Computed values

We ran vdW-DF2 on the (100) surface of PdAg5 [Cmmm, No. 65] (8.1 Å thin film) and found that its density of states within about 0.2 eV of the Fermi level is 0.272 states/eV per atom.

When the (001) surface of Hf4TaN4 [I4/m, No. 87] (6.8 Å thin film) is calculated with WC, the density of states within about 0.2 eV of the Fermi level is 0.489 states/eV per atom.

We ran PBEsol on Ba2RhNi2 [R-3m] and found that its density of states within about 0.2 eV of the Fermi level is 0.807 states/eV per atom.

When the (100) surface of BaScSn [P4/nmm] (7.4 Å film) is calculated with EV93, the density of states within about 0.2 eV of the Fermi level is 1.393 states/eV per atom.

We ran optB86b-vdW on MnAu2Sn6 [Immm, No. 71] and found that its density of states within about 0.2 eV of the Fermi level is 0.556 states/eV per atom, its spin polarisation near the Fermi level is -16.05 % and its largest spin moment on one atom is 2.716 μB.

We ran PBEsol on IrCoPtAl [P4mm] and found that its density of states within about 0.2 eV of the Fermi level is 0.826 states/eV per atom, its mean Fermi velocity is 3.116 10⁵ m/s, its spin polarisation near the Fermi level is -49.50 %, its shear modulus (Hill average) is 106.4 GPa, its Young's modulus (Hill average) is 278.5 GPa and its elastic constant C11 is 430.2 GPa.

We ran rVV10 on PtTa2S6 [C2/m, No. 12] and found that its density of states within about 0.2 eV of the Fermi level is 0.129 states/eV per atom, its shear modulus (Hill average) is 25.24 GPa, its Young's modulus (Hill average) is 64.69 GPa and its Poisson's ratio (Hill average) is 0.281.

When Sc2O [I41/amd, No. 141] is calculated with r2SCAN, the density of states within about 0.2 eV of the Fermi level is 0.575 states/eV per atom.